reaction Hf(CH3O)(MeCp)(CH3)* → Hf(MeCp)(CH3)* + CH3O* on Si-terminated HfSi(210) (axes b < c < a) by RPBE//rev-vdW-DF2 (remark: this method puts whole depositions too far uphill) => reaction energy (each species adsorbed separately) 0.25 eV
H-passivated Si(111) (initially one H per top-layer Si) with HCl added at a coverage of 3.5 nm⁻², recoil ejection of SiH3 from the surface, T = 0 K, supercell area 1.15 nm², outward normal recoil of the whole SiH3 species, with its Si atom 0.89 Å deeper than the topmost atom and 1 Si–Si bond to the surface by r2SCAN molecular dynamics (remark: not checked against measurements) => outward kinetic energy left to the SiH3 once it has escaped (estimated after a recoil of 3.985 eV) 0.03 eV, outward kinetic energy left to the SiH3 once it has escaped (estimated after a recoil of 4.532 eV) 0.84 eV
cubic niobium carbide (NbC) (space group Fm-3m), Ag_i diffusion by r2SCAN => Bader charge of Ag (in the lowest state) -0.58 e, magnetic moment of Ag (in the lowest state) 0 μB, relaxation volume (in the lowest state) 21.4 Å³, shortest Ag-C distance (in the lowest state) 2.19 Å, shortest Ag-Nb distance (in the lowest state) 2.49 Å
Fe_1 on Re(0001) by r2SCAN+rVV10 => distance to the nearest Re atom (at its lowest site) 2.48 Å, height above the clean surface's outermost atom (at its lowest site) 1.91 Å, Bader charge (at its lowest site) 0.25 e, magnitude of its Hirshfeld spin moment (at its lowest site) 3.15 μB, energy in the hcp hollow less that in the fcc hollow -0.063 eV